Simulation summary

Formula  System  Functional  Remark  Result
TaCl5/Ta(110), clean surface  adsorbed as the whole molecule, 0.81 per square nanometre  vdW-DF2  the same calculation in r2SCAN+rVV10 missed its lab check; at best metastable, as a reacted form is lower in r2SCAN+rVV10  Ead (negative values indicate attraction to the surface) -2.87 eV
one rhodium atom adsorbed on a 1T-phase PtSe2 monolayer  -  rev-vdW-DF2  the same calculation in r2SCAN+rVV10 missed its lab check on barriers  activation energy for adatom hopping along the easiest direction 0.601 eV
Co(iPr-amd)2 adsorbed on Co/Si-terminated CoSi(100) precovered with 2.6 CH3 per nm²  1.56 nm² cell, iPr-amd: N,N'-diisopropylacetamidinate  r2SCAN+rVV10//rev-vdW-DF2  the same calculation in rev-vdW-DF2 missed its lab check on clean surfaces; a bond is so stretched that an adsorbate may be little more than its pieces; the energy of spin polarization is rev-vdW-DF2's; the slab's lower magnetic state isn't used; may be bound too weakly, as this method favours another spin  adsorption energy, with more negative values meaning stronger binding -2.76 eV
AlCpCl2 adsorbed on Al/Cu-terminated η2-CuAl(001) (axes b < c < a)  -  detailed balance with unit sticking on r2SCAN+rVV10//rev-vdW-DF2  the same calculation in rev-vdW-DF2 missed its lab check on binding energies  log10 of the thermal desorption rate constant k_des in s⁻¹ at 200 °C -6.2; log10 of the thermal desorption rate constant k_des in s⁻¹ at 300 °C -2.2; log10 of the thermal desorption rate constant k_des in s⁻¹ at 400 °C 0.7
amorphous Ga-Zn-O with Ga:Zn = 1:2  O atom (bonded to 2 Ga and 1 Zn; 3.41 Å from the defect) at interstitial H (charge +1; as a hydroxyl; nearest metals Zn at 2.4 Å, Ga at 2.4 Å, Zn at 2.5 Å, Zn at 2.7 Å and Ga at 2.9 Å)  HSE06 on r2SCAN geometries  such values missed their lab check; a learned potential made the glass  ¹⁷O QCC (C_Q) 5.80 MHz
bare Pd(111)  ordered monolayer of the amine C8H19N (R-NH2 → RNH2*, R = octyl), 5.09 molecules per nm², 1 per cell  r2SCAN+rVV10 on rev-vdW-DF2 geometries  not checked against measurements; r2SCAN+rVV10's magnetism here may be an artefact  monolayer formation energy per molecule from the uncoated substrate and the vapor (negative values favorable) -1.52 eV; bare-substrate work function 5.34 eV
free-standing (011) slab of polar orthorhombic (Pca21) HfO2 with 12 cation layers  spontaneous polarization along c, positive termination takes up 1 OH⁻ and negative termination 1 H⁺, both per 37 Å²  r2SCAN on r2SCAN+rVV10 geometries  not checked against measurements; the bare film is only metastable  ΔE_rxn per pair of charges added to the faces (clean-slab reference, H2O consumed, exothermic if negative) -3.701 eV
amorphous SiO2 on amorphous InGaZnO4  O atom (bonded to 1 H at 0.97 Å, 1 Si at 1.67 Å and 1 Zn at 2.05 Å; bonded to the added H; at the interface) at interstitial H (charge +1; 0.6 Å into the amorphous SiO2 from the interface) in a stack  HSE  one small model of the interface  ground-state intrinsic atomic orbital charge q_IAO of O -0.89 e
α-cristobalite SiO2(101) with 4.9 single silanols per nm²  band of the symmetric C-H stretch of CH3 bonded to N (2 modes per cell) at the reacting site before the step O-Hf(C5H5)(NMe2)(OH)* + H2O → O-Hf(C5H5)(OH)2* + HNMe2 (earlier: HfCp(NMe2)3 binds at O-H and loses NMe2 as HNMe2, then H2O replaces the grafted group's NMe2 with OH, releasing HNMe2), 1.6 nm² cell  r2SCAN+rVV10  -  mean bond distance of the stretching bonds 1.100 Å; axial component of the bond's Cartesian interatomic force constant 27.7 eV/Å²
Pca2₁ ZrO2 with Ba on 3.12% and Mo on 3.12% of the cation sites  fully relaxed, one Zr30BaMoO64 special quasirandom structure (SQS), single-domain, x_1 along the long axis and x_3 along P, with P referenced to fluorite  HSE  not checked against measurements  second-order elastic constant C11 223 GPa; second-order elastic constant C22 352 GPa; second-order elastic constant C33 347 GPa; second-order elastic constant C23 123 GPa; second-order elastic constant C13 57 GPa; second-order elastic constant C12 92 GPa
c-boron phosphide  F at the P position (F_P)  HSE  -  r_min(F–B), charge state q = +2 1.47 Å; F off-site displacement, q = +2 0.50 Å
silylation channel of the gas-phase W(CH3)6 + Si2H6 reaction leading to W(SiH3)(CH3)5 + SiH3CH3  -  PW6B95-D3(BJ)//ωB97X-D3(BJ)  not checked against measurements; part of the path wasn't followed, so the barrier may be higher  H(TS) − ΣH(isolated reactants) at 298 K for the singlet path 102.9 kJ mol⁻¹
EtSH adsorbed on InP(100)-(2×2), ending in P dimers with one H each  coverage 0.72 per nm², intact  RPBE-D3//r2SCAN+rVV10  not checked against measurements  Ead (negative values indicate attraction to the surface) -0.51 eV
an extra W atom in hydrogenated amorphous silicon carbide (SiC:H) with 42% H  mean over cells' lowest sites  PBEsol on r2SCAN geometries  not checked against measurements; the glass is a bond-switching model; an electronic state is unsure  (+1/0) thermodynamic transition level above the valence band edge 0.37 eV
the gas-phase ligand exchange RuCl4 + SiH2Cl2 → RuHCl3 + SiHCl3  -  CCSD(T)//ωB97X-D3(BJ)  not checked against measurements; a ground state's spin is unsure  ΔrH(298 K) -84.0 kJ mol⁻¹
reactant complex of the gas-phase abstraction Rh(Me-amd)(CO)2 + Br → Rh(CH3NC(CH3)NCH2)(CO)2 + HBr  doublet; Me-amd: N,N'-dimethylacetamidinate  ωB97X-D3(BJ)  -  r_C–H (bond cleaved in the reaction) 1.10 Å; C-H Mayer bond order (bond broken by the reaction) 0.95; Br-H internuclear distance for the bond formed in going from reactants to products 3.19 Å; Br–H Mayer BO (bond made in the reaction) 0.00